- Sc2Pt4SiGe (Amm2): rVV10 (remark: doubtful: it includes the strain energy of another functional's geometry) mixing energy relative to ScPt<sub>2</sub>Si and ScPt<sub>2</sub>Ge in the Cmcm structure 5.047 meV/atom